Relaxed structures from a DFT study of a vacancy of C next to a vacancy of Si in SiC (P63mc)

They can include metastable forms and reference structures, such as a clean host or a free molecule. Learned potentials proposed many of the starting structures, and made any amorphous part.

A periodic cell (199 C and 199 Si atoms, charge -1, net moment 1 μB), relaxed in r2SCAN:
398
Lattice="15.3893 0 0 -7.6947 13.3275 0 0 0 20.1545" pbc="T T T"
Si 0 0 0
Si 3.077 0 0
Si 6.155 0 0.001
Si 9.234 0 0.001
Si 12.312 0 0
Si -1.539 2.666 0.001
Si 1.538 2.666 0.001
Si 4.616 2.666 0.002
Si 7.694 2.666 0.002
Si 10.773 2.666 0.002
Si -3.078 5.332 0.002
Si 0 5.332 0.002
Si 3.077 5.332 0.002
Si 6.155 5.332 0.003
Si 9.234 5.332 0.003
Si -4.617 7.997 0.001
Si -1.539 7.997 0.001
Si 1.539 7.997 0.001
Si 4.616 7.997 0.001
Si 7.694 7.996 0.001
Si -6.156 10.662 0
Si -3.078 10.662 0
Si 0 10.662 0.001
Si 3.078 10.662 0
Si 6.155 10.662 0
C 0 0 1.887
C 3.077 0 1.885
C 6.155 0 1.886
C 9.234 0 1.886
C 12.312 0 1.885
C -1.539 2.666 1.887
C 1.538 2.666 1.887
C 4.616 2.666 1.887
C 7.694 2.666 1.885
C 10.773 2.666 1.887
C -3.078 5.331 1.888
C 0 5.331 1.889
C 3.077 5.331 1.888
C 6.155 5.331 1.887
C 9.234 5.331 1.887
C -4.617 7.996 1.888
C -1.539 7.997 1.889
C 1.539 7.997 1.889
C 4.616 7.996 1.888
C 7.694 7.996 1.887
C -6.156 10.661 1.887
C -3.078 10.661 1.887
C 0 10.662 1.887
C 3.078 10.661 1.887
C 6.155 10.661 1.887
Si 0 1.777 2.521
Si 3.077 1.777 2.521
Si 6.156 1.778 2.522
Si 9.233 1.778 2.522
Si 12.312 1.777 2.521
Si -1.54 4.443 2.523
Si 1.539 4.442 2.523
Si 4.617 4.442 2.524
Si 7.694 4.442 2.524
Si 10.772 4.442 2.524
Si -3.078 7.107 2.523
Si 0 7.108 2.523
Si 3.078 7.107 2.523
Si 6.156 7.107 2.522
Si 9.233 7.107 2.522
Si -4.617 9.773 2.521
Si -1.539 9.774 2.522
Si 1.539 9.774 2.522
Si 4.616 9.773 2.521
Si 7.694 9.772 2.521
Si -6.156 12.439 2.52
Si -3.079 12.439 2.52
Si 0 12.44 2.521
Si 3.078 12.439 2.52
Si 6.155 12.439 2.52
C 0 1.776 4.414
C 3.076 1.775 4.41
C 6.156 1.778 4.409
C 9.233 1.778 4.409
C 12.313 1.775 4.41
C -1.54 4.442 4.416
C 1.539 4.442 4.416
C 4.617 4.441 4.414
C 7.694 4.442 4.41
C 10.772 4.441 4.414
C -3.078 7.107 4.417
C 0 7.108 4.416
C 3.078 7.107 4.417
C 6.155 7.108 4.412
C 9.234 7.108 4.412
C -4.617 9.772 4.414
C -1.539 9.774 4.416
C 1.538 9.774 4.416
C 4.616 9.772 4.414
C 7.694 9.772 4.414
C -6.157 12.437 4.413
C -3.08 12.438 4.41
C 0 12.439 4.411
C 3.08 12.438 4.41
C 6.156 12.437 4.413
Si 0 -0.001 5.038
Si 3.077 0 5.039
Si 6.153 0.003 5.037
Si 9.236 0.003 5.037
Si 12.312 0 5.039
Si 1.54 2.664 5.042
Si 4.618 2.663 5.044
Si 10.771 2.663 5.044
Si 13.849 2.664 5.042
Si 0 5.33 5.043
Si 3.081 5.328 5.046
Si 6.158 5.328 5.047
Si 9.231 5.328 5.047
Si 12.308 5.328 5.046
Si -1.54 7.996 5.042
Si 1.54 7.996 5.042
Si 4.618 7.994 5.043
Si 7.694 7.993 5.042
Si 10.77 7.994 5.043
Si -3.079 10.663 5.04
Si 0 10.666 5.042
Si 3.078 10.663 5.04
Si 6.156 10.66 5.039
Si 9.233 10.66 5.039
Si 7.694 2.668 5.052
C 6.15 0.002 6.913
C 9.239 0.002 6.913
C -1.539 2.665 6.927
C 1.538 2.665 6.927
C 4.614 2.658 6.916
C 7.694 2.671 6.924
C 10.775 2.658 6.916
C 0 5.331 6.93
C 3.08 5.328 6.933
C 6.159 5.329 6.92
C 9.23 5.329 6.92
C 12.308 5.328 6.933
C -1.539 7.997 6.929
C 1.539 7.997 6.929
C 4.617 7.994 6.929
C 7.694 7.995 6.927
C 10.772 7.994 6.929
C -3.078 10.663 6.927
C 0 10.666 6.93
C 3.078 10.663 6.927
C 6.156 10.66 6.927
C 9.233 10.66 6.927
C -7.695 13.326 6.926
C -4.62 13.325 6.925
C 4.62 13.325 6.925
Si 1.539 0.888 7.556
Si 4.618 0.894 7.552
Si 7.694 0.906 7.552
Si 10.771 0.894 7.552
Si 13.85 0.888 7.556
Si 3.087 3.547 7.568
Si 6.157 3.545 7.611
Si 9.232 3.545 7.611
Si 12.302 3.547 7.568
Si 0 3.551 7.56
Si -1.543 6.217 7.56
Si 1.542 6.217 7.56
Si 4.629 6.209 7.569
Si 7.694 6.206 7.559
Si 10.76 6.209 7.569
Si -3.081 8.885 7.559
Si 0 8.889 7.559
Si 3.08 8.885 7.559
Si 6.157 8.88 7.558
Si 9.232 8.88 7.558
Si 7.694 11.549 7.556
Si -4.618 11.551 7.556
Si -1.54 11.562 7.558
Si 1.539 11.562 7.558
Si 4.618 11.551 7.556
C 7.694 0.723 9.38
C 4.603 0.89 9.448
C 10.786 0.89 9.448
C 6.037 3.6 9.41
C 9.351 3.6 9.41
C 1.533 0.886 9.453
C 13.855 0.886 9.453
C 3.05 3.544 9.463
C 12.339 3.544 9.463
C 0 3.554 9.456
C -1.539 6.222 9.456
C 1.539 6.222 9.456
C 4.617 6.235 9.464
C 7.694 6.212 9.451
C 10.772 6.235 9.464
C -3.078 8.891 9.456
C 0 8.892 9.455
C 3.078 8.891 9.456
C 6.158 8.885 9.454
C 9.231 8.885 9.454
C 7.694 11.549 9.453
C -4.622 11.55 9.454
C -1.55 11.553 9.457
C 1.549 11.553 9.457
C 4.622 11.55 9.454
Si 4.649 2.687 10.046
Si 10.74 2.687 10.046
Si 6.167 5.268 10.045
Si 9.222 5.268 10.045
Si 3.078 0.005 10.067
Si 6.152 0.033 10.058
Si 9.237 0.033 10.058
Si 12.311 0.005 10.067
Si -1.534 2.667 10.072
Si 1.534 2.667 10.072
Si 0 5.331 10.071
Si 3.086 5.325 10.066
Si 12.303 5.325 10.066
Si -1.54 8 10.072
Si 1.54 8 10.072
Si 4.617 7.994 10.071
Si 7.694 7.977 10.066
Si 10.771 7.994 10.071
Si -3.081 10.666 10.071
Si 0 10.677 10.068
Si 3.08 10.666 10.071
Si 6.157 10.658 10.071
Si 9.232 10.658 10.071
Si -7.695 13.326 10.072
C 0 -0.001 11.966
C 3.078 0.004 11.964
C 6.175 0.035 11.96
C 9.214 0.035 11.96
C 12.311 0.004 11.964
C -1.54 2.666 11.968
C 1.539 2.666 11.968
C 4.628 2.676 11.963
C 10.761 2.676 11.963
C -3.078 5.332 11.965
C 0 5.333 11.966
C 3.078 5.332 11.965
C 6.163 5.298 11.963
C 9.226 5.298 11.963
C -1.539 8.002 11.966
C 1.539 8.002 11.966
C 4.619 7.993 11.967
C 7.694 7.989 11.964
C 10.77 7.993 11.967
C -6.157 10.662 11.965
C -3.075 10.673 11.966
C 0 10.674 11.964
C 3.074 10.673 11.966
C 6.156 10.662 11.965
Si 0 1.775 12.597
Si 3.082 1.778 12.595
Si 6.143 1.795 12.614
Si 9.246 1.795 12.614
Si 12.307 1.778 12.595
Si -1.54 4.445 12.592
Si 1.54 4.445 12.592
Si 4.613 4.444 12.591
Si 7.694 4.438 12.615
Si 10.776 4.444 12.591
Si -3.078 7.108 12.592
Si 0 7.111 12.592
Si 3.077 7.108 12.592
Si 6.164 7.096 12.592
Si 9.225 7.096 12.592
Si -4.619 9.775 12.595
Si -1.538 9.779 12.592
Si 1.537 9.779 12.592
Si 4.619 9.775 12.595
Si 7.694 9.769 12.592
Si -6.156 12.439 12.593
Si 0 12.449 12.59
Si 6.155 12.439 12.593
Si -3.079 12.456 12.595
Si 3.078 12.456 12.595
C 0 1.777 14.494
C 3.079 1.778 14.493
C 6.159 1.784 14.498
C 9.23 1.784 14.498
C 12.31 1.778 14.493
C -1.538 4.444 14.492
C 1.538 4.444 14.492
C 4.613 4.445 14.492
C 7.694 4.437 14.499
C 10.776 4.445 14.492
C -3.077 7.11 14.491
C 0 7.11 14.491
C 3.077 7.11 14.491
C 6.156 7.105 14.491
C 9.232 7.105 14.491
C -4.617 9.775 14.492
C -1.539 9.777 14.49
C 1.538 9.777 14.49
C 4.617 9.775 14.492
C 7.694 9.772 14.491
C -6.155 12.44 14.492
C -3.076 12.445 14.491
C 0 12.443 14.489
C 3.076 12.445 14.491
C 6.155 12.44 14.492
Si 0 0 15.114
Si 3.077 0.002 15.115
Si 12.312 0.002 15.115
Si -1.538 2.667 15.114
Si 1.538 2.667 15.114
Si 4.61 2.674 15.117
Si 7.694 2.668 15.133
Si 10.779 2.674 15.117
Si -3.075 5.334 15.114
Si 0 5.333 15.113
Si 3.075 5.334 15.114
Si 6.148 5.332 15.116
Si 9.241 5.332 15.116
Si -4.617 7.997 15.112
Si -1.539 7.998 15.113
Si 1.538 7.998 15.113
Si 4.616 7.997 15.112
Si 7.694 7.995 15.114
Si -6.157 10.662 15.114
Si -3.078 10.664 15.112
Si 0 10.663 15.113
Si 3.077 10.664 15.112
Si 6.156 10.662 15.114
Si -1.537 13.326 15.116
Si 1.536 13.326 15.116
C 0 0 17.004
C 3.078 0.001 17.004
C 6.156 0.002 17.004
C 9.233 0.002 17.004
C 12.311 0.001 17.004
C -1.539 2.667 17.004
C 1.539 2.667 17.004
C 4.617 2.667 17.005
C 7.694 2.666 17.012
C 10.772 2.667 17.005
C -3.077 5.333 17.004
C 0 5.333 17.004
C 3.077 5.333 17.004
C 6.156 5.331 17.004
C 9.233 5.331 17.004
C -4.617 7.997 17.003
C -1.539 7.998 17.003
C 1.538 7.998 17.003
C 4.617 7.997 17.003
C 7.694 7.996 17.004
C -6.156 10.662 17.004
C -3.078 10.664 17.002
C 0 10.664 17.003
C 3.078 10.664 17.002
C 6.156 10.662 17.004
Si 1.538 0.89 17.635
Si 4.616 0.89 17.636
Si 7.694 0.888 17.639
Si 10.773 0.89 17.636
Si 13.851 0.89 17.635
Si 0 3.556 17.635
Si 3.076 3.556 17.636
Si 6.154 3.556 17.64
Si 9.235 3.556 17.64
Si 12.313 3.556 17.636
Si -1.539 6.221 17.636
Si 1.538 6.221 17.636
Si 4.615 6.221 17.636
Si 7.694 6.22 17.636
Si 10.773 6.221 17.636
Si -3.078 8.886 17.634
Si 0 8.886 17.635
Si 3.078 8.886 17.634
Si 6.155 8.885 17.635
Si 9.233 8.885 17.635
Si -4.618 11.551 17.635
Si -1.539 11.551 17.635
Si 1.539 11.551 17.635
Si 4.617 11.551 17.635
Si 7.694 11.551 17.635
C 1.538 0.889 19.529
C 4.616 0.889 19.529
C 7.694 0.888 19.531
C 10.772 0.889 19.529
C 13.85 0.889 19.529
C 0 3.555 19.53
C 3.077 3.555 19.53
C 6.155 3.555 19.531
C 9.234 3.555 19.531
C 12.312 3.555 19.53
C -1.539 6.22 19.531
C 1.538 6.22 19.531
C 4.616 6.22 19.53
C 7.694 6.219 19.53
C 10.772 6.22 19.53
C -3.078 8.885 19.529
C 0 8.886 19.53
C 3.078 8.885 19.529
C 6.155 8.885 19.529
C 9.233 8.885 19.529
C -4.617 11.551 19.529
C -1.539 11.551 19.529
C 1.539 11.551 19.529
C 4.617 11.551 19.529
C 7.694 11.551 19.53
